[RPBE] atomic H adsorbed on bare Mo(110), coverage 0.89 per nm² (remark: the same calculation in r2SCAN+rVV10 missed its lab check): adsorption energy (negative if bound) = -2.88 eV, E_ads (vs. ½ H₂) = -0.59 eV